Computed values

r²SCAN predicts that W-Si metallic glass (36 at.% Si, balance W) (remark: a learned potential made the glass) has an electrical resistivity at 300 K from the Kubo-Greenwood formula of 190 uOhm cm.

r²SCAN gives amorphous Zr59B25Ti16 (remark: a learned potential made the glass) an electrical resistivity at 300 K from the Kubo-Greenwood formula of 186 uOhm cm.

r²SCAN predicts that Zr-Nb-Ta metallic glass (29 at.% Nb and 21 at.% Ta, balance Zr) (remark: a learned potential made the glass; some cells are partly ordered) has an electrical resistivity at 300 K from the Kubo-Greenwood formula of 131 uOhm cm.

r²SCAN predicts that Ni4W3B2P metallic glass (remark: a learned potential made the glass) has an electrical resistivity at 300 K from the Kubo-Greenwood formula of 184 uOhm cm.

r²SCAN gives Ni-Ti-Mo metallic glass (27 at.% Ti and 19 at.% Mo, balance Ni) (remark: a learned potential made the glass) an electrical resistivity at 300 K from the Kubo-Greenwood formula of 158 uOhm cm.

r²SCAN gives Ca7Zr2La metallic glass (remark: a learned potential made the glass; the alloy has partly unmixed; some cells are partly ordered) an electrical resistivity at 300 K from the Kubo-Greenwood formula of 135 uOhm cm.

r²SCAN gives CuMo metallic glass (remark: a learned potential made the glass; the alloy has partly unmixed; some cells are partly ordered) an electrical resistivity at 300 K from the Kubo-Greenwood formula of 125 uOhm cm.

r²SCAN predicts that TaIr metallic glass (remark: a learned potential made the glass; some cells are partly ordered) has an electrical resistivity at 300 K from the Kubo-Greenwood formula of 208 uOhm cm.

r²SCAN gives a-Mo3B2 (remark: a learned potential made the glass) an electrical resistivity at 300 K from the Kubo-Greenwood formula of 146 uOhm cm.

r²SCAN gives amorphous Ni57W43 (remark: a learned potential made the glass; some cells are partly ordered) an electrical resistivity at 300 K from the Kubo-Greenwood formula of 135 uOhm cm.

r²SCAN predicts that amorphous W59Mo33Ta8 (remark: a learned potential made the glass; some cells are partly ordered) has an electrical resistivity at 300 K from the Kubo-Greenwood formula of 126 uOhm cm.

r²SCAN predicts that Zr-Nb metallic glass (21 at.% Nb, balance Zr) (remark: a learned potential made the glass; some cells are partly ordered) has an electrical resistivity at 300 K from the Kubo-Greenwood formula of 136 uOhm cm.